Calculated properties

We ran RPBE on r2SCAN geometries on Re in solid solution in NNb (space group P-6m2, No. 187) (chemical-potential range limited by precipitation of the pure elements or by vacancies forming spontaneously, without other compounds as competing phases) (remark: the same calculation in r2SCAN missed its lab check) and found that its equilibrium Ea for Nb-vacancy-assisted diffusion from the ground-state site, Nb-rich is 5.94 eV and its activation energy for Nb-vacancy-mediated diffusion at equilibrium under N-rich conditions, referenced to the most stable site is 4.03 eV.
We ran optB86b-vdW on r2SCAN geometries on dissolved Sn in Nb2N (space group P-31m) (rich limits set by the pure elements or spontaneous vacancies, ignoring other compounds) (remark: the same calculation in r2SCAN missed its lab check; this route is in doubt) and found that its equilibrium Ea for Nb-vacancy-assisted diffusion from the ground-state site, Nb-rich is 5.90 eV and its activation energy for Nb-vacancy-mediated diffusion at equilibrium under N-rich conditions, referenced to the most stable site is 4.32 eV.